DFT results

[r2SCAN with HSE06 band edges] β-hafnium molybdate, Al_Hf center, Δμ at the growth limit of lowest defect ΔH_f: defect formation energy at the valence band maximum (q = +3) = 0.60 eV, defect formation energy at the valence band maximum (q = +2) = 0.86 eV, defect formation energy at the valence band maximum (q = +1) = 2.05 eV, defect formation energy at the valence band maximum (q = -1) = 4.90 eV
[r2SCAN with HSE06 band edges] tetragonal strontium hafnate (space group No. 140), Ni_Hf center, Δμ at the growth limit of lowest defect ΔH_f (remark: further charges may be stable; The perfect crystal gains by a distortion that a defect or a carrier set off in another calculation, so it is probably unstable at 0 K, and these numbers are for the undistorted form): defect formation enthalpy with the Fermi energy at midgap = -0.29 eV
[r2SCAN meta-GGA] Mg6IrZn5 (space group No. 10), 193Ir Mössbauer spectrum: Ir quadrupole splitting = -1.13 mm/s, iridium electric field gradient (V_zz) = -7.04 ×10²¹ V/m², electric field gradient asymmetry η at the iridium nucleus = 0.50
[r2SCAN+rVV10] P-6m2 niobium nitride (10-10)/P-43m copper niobium selenide (100) interface (remark: this method failed a lab check: work of separation): interfacial work of separation = 0.57 J m-2
[HSE06 hybrid DFT] Co4As3S5 (space group No. 146): theoretical energy band gap = 0.43 eV
[r2SCAN+rVV10 shifted to the HSE06 gap] CaSe2 (space group No. 15): theoretical E_onset − E_g = 0.34 eV, direct absorption coefficient at 589 nm = 42 per μm
[r2SCAN with HSE06 band edges] BaCaO2 (space group Pnma), K on Ba's site, in the growth that favours it most: defect formation enthalpy with the Fermi energy at midgap = -0.69 eV
[r2SCAN+rVV10] CsKLiBi (space group No. 160): DOS at the Fermi level (SOC included) = 0.011 per eV per atom